Computed values

[GGA-PBEsol] Sn2CuAs3 (space group Cc, no. 9): incompressibility = 63 GPa